Crystal, Case, Functional, Remark, Segregation energy relative to the film center (negative if favorable) [eV per La]
vacuum-separated ZrO2 (111) slab containing 6 cation layers and constructed from the monoclinic structure (space group P21/c), "bare, La_Zr (1) with H_i (1) per 49 Å² cell, both in the surface cation layer", r2SCAN on r2SCAN+rVV10 geometries, the same calculation in r2SCAN+rVV10 missed its lab check, -2.540